DFT results

Q: What does r²SCAN give for LaTaGe$_{3}$ (P6$_{3}$/mmc)?
A: The Ge 4s orbital occupancy per atom is 1.3, the centre of gravity of the occupied Ge 4s states with respect to the Fermi energy is -9.11 eV, the Ge 4p orbital occupancy per atom is 2.7 and the centre of gravity of the occupied Ge 4p states with respect to the Fermi energy is -3.33 eV.

Task: estimate the r2SCAN+U result for Sr$_{6}$FeIr$_{2}$O$_{12}$ (C2/m).
Answer: Fe 3d orbital occupancy per atom 5.7, centre of gravity of the occupied Fe 3d states with respect to the Fermi energy -6.58 eV, Ir 5d orbital occupancy per atom 6.5, centre of gravity of the occupied Ir 5d states with respect to the Fermi energy -4.43 eV, O 2p orbital occupancy per atom 5.2 and centre of gravity of the occupied O 2p states with respect to the Fermi energy -3.60 eV

Q: What does r²SCAN give for Y4Ni3Ga (Pmm2)?
A: The Ga 4p orbital occupancy per atom is 2.5 and the centre of gravity of the occupied Ga 4p states with respect to the Fermi energy is -2.04 eV.

Task: estimate the r²SCAN result for Ta4FeGa (P4/mcc).
Answer: Ga 4p orbital occupancy per atom 2.6 and centre of gravity of the occupied Ga 4p states with respect to the Fermi energy -3.35 eV

Q: What does r²SCAN give for CaScAuZn (P4mm)?
A: The Sc 3d orbital occupancy per atom is 2.1, the centre of gravity of the occupied Sc 3d states with respect to the Fermi energy is -1.93 eV, the Au 5d orbital occupancy per atom is 9.7, the centre of gravity of the occupied Au 5d states with respect to the Fermi energy is -5.02 eV, the Zn 3d orbital occupancy per atom is 10 and the centre of gravity of the occupied Zn 3d states with respect to the Fermi energy is -7.25 eV.

Q: What does r2SCAN+U give for Ra$_{2}$CaNpO$_{6}$ (C2/m)?
A: The Np 6d orbital occupancy per atom is 1.8, the centre of gravity of the occupied Np 6d states with respect to the top of the valence band is -2.71 eV, the Np 5f orbital occupancy per atom is 3.6, the centre of gravity of the occupied Np 5f states with respect to the top of the valence band is -1.12 eV, the O 2p orbital occupancy per atom is 4.9 and the centre of gravity of the occupied O 2p states with respect to the top of the valence band is -1.59 eV.

Task: estimate the r²SCAN result for Sr$_{4}$GeP (P4/mmm).
Answer: Ge 4s orbital occupancy per atom 1.7, centre of gravity of the occupied Ge 4s states with respect to the Fermi energy -7.88 eV, Ge 4p orbital occupancy per atom 4.4, centre of gravity of the occupied Ge 4p states with respect to the Fermi energy -1.55 eV, P 3p orbital occupancy per atom 4.9 and centre of gravity of the occupied P 3p states with respect to the Fermi energy -2.83 eV

Task: estimate the r²SCAN result for Hf$_{3}$Au$_{4}$Ge$_{2}$ (P-62m).
Answer: Hf 5d orbital occupancy per atom 3.1, centre of gravity of the occupied Hf 5d states with respect to the Fermi energy -3.03 eV, Au 5d orbital occupancy per atom 9.5, centre of gravity of the occupied Au 5d states with respect to the Fermi energy -5.63 eV, Ge 4s orbital occupancy per atom 1.3 and centre of gravity of the occupied Ge 4s states with respect to the Fermi energy -10.08 eV

Task: estimate the r2SCAN+rVV10 result for C4H8ErNO8 (P21).
Answer: N 2p orbital occupancy per atom 4.2, centre of gravity of the occupied N 2p states with respect to the top of the valence band -7.15 eV, H 1s orbital occupancy per atom 0.6, centre of gravity of the occupied H 1s states with respect to the top of the valence band -6.09 eV, Er 5d orbital occupancy per atom 1.2 and centre of gravity of the occupied Er 5d states with respect to the top of the valence band -4.01 eV

Q: What does r2SCAN+rVV10 give for Eu$_{3}$GaP$_{3}$ (Cmce)?
A: The P 3p orbital occupancy per atom is 3.8 and the centre of gravity of the occupied P 3p states with respect to the Fermi energy is -2.80 eV.

Q: What does r²SCAN give for Na3Tm3ZrS8 (R-3m)?
A: The Tm 5d orbital occupancy per atom is 1.8, the Zr 4d orbital occupancy per atom is 2.5, the S 3p orbital occupancy per atom is 4.8 and the centre of gravity of the occupied S 3p states with respect to the top of the valence band is -1.75 eV.

Task: estimate the r2SCAN+U result for FeGe$_{2}$O$_{4}$ (Imma).
Answer: Fe 3d orbital occupancy per atom 6.2, centre of gravity of the occupied Fe 3d states with respect to the top of the valence band -4.76 eV, Ge 4s orbital occupancy per atom 1.2, centre of gravity of the occupied Ge 4s states with respect to the top of the valence band -6.84 eV, Ge 4p orbital occupancy per atom 1.0 and centre of gravity of the occupied Ge 4p states with respect to the top of the valence band -6.32 eV

Q: What does r2SCAN+rVV10 give for C8H12BiCu2I5N4 (P-1)?
A: The I 5p orbital occupancy per atom is 5.4 and the centre of gravity of the occupied I 5p states with respect to the top of the valence band is -2.18 eV.

Q: What does r²SCAN give for In$_{6}$IrO$_{12}$ (R-3)?
A: The In 5s orbital occupancy per atom is 0.5, the centre of gravity of the occupied In 5s states with respect to the top of the valence band is -5.13 eV, the In 5p orbital occupancy per atom is 0.7, the centre of gravity of the occupied In 5p states with respect to the top of the valence band is -3.41 eV, the Ir 5d orbital occupancy per atom is 6.0 and the centre of gravity of the occupied Ir 5d states with respect to the top of the valence band is -4.71 eV.

Task: estimate the r²SCAN result for Sc$_{3}$Cu$_{4}$Sn$_{2}$ (P-62m).
Answer: Sn 5p orbital occupancy per atom 3.4 and centre of gravity of the occupied Sn 5p states with respect to the Fermi energy -2.56 eV

Q: What does r²SCAN give for Na$_{2}$UW$_{2}$O$_{10}$ (P-1)?
A: The O 2p orbital occupancy per atom is 4.7 and the centre of gravity of the occupied O 2p states with respect to the top of the valence band is -2.29 eV.